According to HSE06 on r²SCAN+rVV10 geometries, TiO2 (anatase, 8 f.u.) with In on 1 of the Ti sites and F on 1 of the O sites (most stable configuration found, fully relaxed cell) (remark: the same calculation in r2SCAN+rVV10 missed its lab check; these methods wrongly put other TiO2 phases below rutile) has an energy relative to rutile of -55.8 meV per formula unit. At the HSE06 on r²SCAN+rVV10 geometries level, α-PbO2-type TiO2 with 2 B for Ti and 1 O vacancy in 16 formula units (lowest arrangement found, stress-free) (remark: the same calculation in r2SCAN+rVV10 missed its lab check; these methods wrongly put other TiO2 phases below rutile; the α-PbO2-type cell's phonons weren't tested) shows an energy relative to rutile of 25.3 meV per formula unit.